| Formula | Symmetry | System | Functional | Remark | Result | experiment |
|---|---|---|---|---|---|---|
| RaAlInTe4 | I222, no. 23 | - | PET-MAD-S 1.6 (machine-learned potential) | without LO-TO splitting | ω_max(Γ) 302 1/cm | - |
| Al5BiAs2Se3 | Pmm2 | - | PBEsol | - | calculated Eg 0.44 eV | - |
| ScHfZr3 | Cm, no. 8 | +2.4% (001) biaxial strain | HSE06 | - | calculated Eg 0.00 eV | - |
| Sr2Ag2PAs | P-6m2, no. 187 | P = 4 GPa | optB86b-vdW | - | frequency of the lowest Γ-point optical mode (negative values denote imaginary frequencies) 47.64 1/cm | - |
| MnNiPdO6 | P312, no. 149 | - | MGGAC | - | reciprocal of the direction-averaged inverse hole effective mass 3.019 mₑ; max. atomic spin moment ms 2.866 μB | - |
| Cd3HgSeTe3 | R3m | - | LDA | - | E_form -0.33 eV/atom | - |
| NiAuTe | F-43m, no. 216 | - | r2SCAN | - | volumetric mass density 11.16 g/cm³; mean NN distance 2.646 Å; lattice constant a 6.110 Å; average distance from the Au site to its 4 nearest neighbors 2.646 Å | - |
| Ba2H3Br | P-3m1, no. 164 | +1.5% shear deformation between [11-20] and [1-100] | PBEsol | - | low-frequency dielectric constant 10.9 | - |
| LaNi3Cu2 | P6/mmm, no. 191 | -2.4% (0001) biaxial strain | HSE06 | - | calculated Eg 0.00 eV | unstrained LaNi3Cu2 (Haucke compound, P6/mmm): band gap 0 eV (a metal, no gap) |
| ZrAg5 | P4/mmm | - | SCAN | doubtful: it includes the strain energy of another functional's geometry | E_form -0.02 eV/atom | - |
| Zr2Ni2Sn | Cmmm | - | SOGGA | - | density of states within about 0.2 eV of the Fermi energy 0.630 states/eV per atom | - |
| La2AgIn3 | P3m1 | at 1.5 GPa | WC | - | density of states within about 0.2 eV of the Fermi energy 0.237 states/eV per atom | - |
| AgCuBi | I4mm | on the lattice of AgCuIn | HSEsol | - | density of states within about 0.2 eV of the Fermi energy 0.256 states/eV per atom; mean magnitude of the group velocity on the Fermi surface 12.23 10⁵ m/s | - |
| AuCd2InSe4 | Cm | - | r2SCAN | - | average distance from the Au site to its 4 nearest neighbors 2.700 Å | - |
| VCuAl | P4/nmm, no. 129 | - | OFR2 | - | density of states within about 0.4 eV of the Fermi energy 0.563 states/eV per atom | - |
| Li2GaBSe4 | I-4, no. 82 | - | MACE-MPA-0 (machine-learned potential) | - | GH 18.81 GPa; Hill-averaged Young's modulus 48.71 GPa; C11 60.70 GPa; C12 21.92 GPa; C13 35.23 GPa; C33 50.19 GPa | - |
| CaSiTeO6 | P-6c2, no. 188 | uniaxial strain ε = +1.5% along [0001] | revM06 | - | calculated lowest direct band-gap energy E_dir 7.723 eV | - |
| PbHg3Se2Te2 | Cm, no. 8 | - | LDA | doubtful: the gap is so narrow that the bands may be crossed or inverted | calculated lowest direct band-gap energy E_dir 0.105 eV | - |
| Cs2KRhH6 | Fm-3m, no. 225 | - | PBEsol | - | GH 13.07 GPa; Hill-averaged Young's modulus 33.15 GPa; C11 37.29 GPa; C12 17.08 GPa; C44 15.53 GPa | - |
| AuCuAl2O4 | P-6m2, no. 187 | P = 4 GPa | r2SCANh | - | calculated Eg 2.24 eV | - |
| Ga2B2As3Sb | R3m, no. 160 | same cell size and shape as Ga2B2P3Sb | HSEsol | - | calculated lowest direct band-gap energy E_dir 0.957 eV | - |
| Ag2P2O7 | C2/m, no. 12 | - | r2SCAN+rVV10 | - | cell volume per atom 12.4 A^3/atom | - |
| Cs4AuCuAs2 | C2/m, no. 12 | uniaxial strain ε = +1.5% along [100] | r2SCAN+rVV10 | - | cell volume per atom 34.5 A^3/atom | - |
| AuCuF6 | R-3, no. 148 | +4.5% shear deformation between [0001] and [11-20] | PBEsol | - | frequency of the lowest Γ-point optical mode (negative values denote imaginary frequencies) 51.51 1/cm | - |
| LaRuZn | P-6m2 | - | LAK | doubtful: it includes the strain energy of another functional's geometry | E_form -0.21 eV/atom | - |
| Nd2BiO2 | I4/mmm | - | PBEsol | - | E_form -2.60 eV/atom | - |
| InGa2P3 | P3m1, no. 156 | - | DD-PBE0 | - | calculated Eg 1.50 eV | - |
| CaPdAuZn | R3m | - | HSE06 | - | calculated Eg 0.00 eV | - |
| Zn5STe4 | R3m, no. 160 | - | PBEsol | - | electron effective mass m* 0.11 mₑ | - |
| Cs2PbF6 | P-3m1, no. 164 | - | LDA | - | calculated Eg 3.89 eV | - |
| Mn2GeS4 | I-42m, no. 121 | - | r2SCAN | doubtful: it relaxed to a cell whose proportions differ from the given one's by over 8% | E_form -0.84 eV/atom | - |
| CuC2N3 | Cmcm, no. 63 | +2% (010) biaxial strain | r2SCAN+D3(BJ) | - | cell volume per atom 13.1 A^3/atom | - |